formula, space group, functional, result
W2S, P4/nmm, r2SCAN+D3(BJ), crystallographic density Dx 13.65 g cm⁻³; average nearest-neighbor distance 2.557 angstrom; lattice parameter along the a axis 3.148 angstrom; c 9.814 angstrom; d_avg (W site to first-shell neighbours) 2.792 angstrom
TaMn3Ge2C2, P3m1, r2SCAN, volume 12.0 Å³ per atom
CsLiTeBr4Cl2, C2, LDA, excess enthalpy over a mechanical mixture of P312 CsLiTeCl6 and P312 CsLiTeBr6 -1.677 meV atom⁻¹
Zn2SO, Pm, N12, E_f -1.04 eV/atom